DFT results

orthorhombic IrPdO4 (Cmmm) by LDA+SOC => average DOS within approximately ±0.2 eV of the Fermi level 0.785 states/eV per atom, highest spin moment of any atom 0.000 μ_B
orthorhombic IrNiSi2 (Pmn21) by HISS => average DOS within approximately ±0.2 eV of the Fermi level 0.105 states/eV per atom
tetragonal Zr2Cu2GeSiSb2 (P-4m2) by r²SCAN => average DOS within approximately ±0.2 eV of the Fermi level 0.189 states/eV per atom
hexagonal Ag3Al5 (P-6m2) by rSCAN (remark: doubtful) => average DOS within approximately ±0.2 eV of the Fermi level 0.318 states/eV per atom